Computed values

compound & symmetry & method & static permittivity, as AMSET was given it & polar phonon's effective energy [meV] \\
\hline
In5As3S3 & No. 25 & phonons at Γ and the response to a field (r2SCAN+rVV10) & 12.7 & 22 \\